Simulation summary

PBEsol on HSE06 geometries predicts that Ag on Zn's site next to Si on Zn's site in wurtzite ZnO (P63mc) (charge +2, spin 1/2, about C1 symmetry, nucleus: Zn with 4 O at 1.96 to 1.98 Å, 3.1 Å from the atom with the most spin) (remark: the isotropic part lacks core polarization) has an isotropic ⁶⁷Zn hyperfine coupling a of -5.18 MHz and an axial ⁶⁷Zn hyperfine coupling b (A∥ = a + 2b) of -1.98 MHz.